Computed values

At the GW (G0W0 from HSE06) level, CaAg2S2 (No. 164) shows an onset of strong absorption (10 per μm) of 3.611 eV, a reflectance at 589 nm of 20.83 %, a refractive index at 589 nm of 2.679, an extinction coefficient at 589 nm of 0.028, a refractive index at 193 nm of 2.630 and an extinction coefficient at 193 nm of 1.534.

According to SOGGA11-X, KTlI2 (No. 166) has an elastic constant C33 of 19.57 GPa, an elastic constant C44 of 10.05 GPa, a Poisson's ratio (Hill average) of 0.308, a longitudinal speed of sound in a polycrystal of 2.205 km/s, a transverse speed of sound in a polycrystal of 1.160 km/s and an elastic Debye temperature of 107.8 K.

According to r2SCAN, Hf3Fe2Cu (No. 123) has a volume of 15.6 Å³ per atom.

At the r2SCAN level, Ba3Sr5Mg (No. 44) (+1.5% biaxial strain in the (010) plane, other dimensions held) shows a mean distance to the nearest neighbour of 4.043 Å, a shortest distance from Mg to its first shell of neighbours of 3.954 Å and a longest distance from Mg to its first shell of neighbours of 3.993 Å.

At the SevenNet-l3i5 (machine-learned potential) level, Ca2TeF2 (P-3m1) shows a formation energy of -2.93 eV per atom.

At the r2SCAN level, Y2Zn2Pb (P4/mbm) (remark: doubtful) shows a density of states within about 0.2 eV of the Fermi level of 0.389 states/eV per atom.

According to PET-OMat-S (machine-learned potential), Ge8S3Se4Te (P4/mmm) (remark: without LO-TO splitting) has a highest zone-center phonon frequency of 220 cm⁻¹.

At the CHGNet 0.3.0 (machine-learned potential) level, Ti5Cu6Al (No. 71) shows a volume of 14.2 Å³ per atom.

According to LDA (VWN), SnTe3 (No. 63) has a density of states within about 0.2 eV of the Fermi level of 0.579 states/eV per atom.

At the LAK level, ZrTa4Mo (No. 38) (+3% biaxial strain in the (010) plane) shows a density of states within about 0.2 eV of the Fermi level of 1.141 states/eV per atom.

According to PBEsol, Li3NbSeTe3 (No. 160) has an elastic constant C13 of 7.88 GPa, an elastic constant C33 of 13.05 GPa, an elastic constant C44 of 7.64 GPa, a Poisson's ratio (Hill average) of 0.304, a longitudinal speed of sound in a polycrystal of 1.930 km/s and a transverse speed of sound in a polycrystal of 1.024 km/s.

At the PET-OMAD-S (machine-learned potential) level, YRuZn4 (No. 216) shows a bulk modulus of 120 GPa.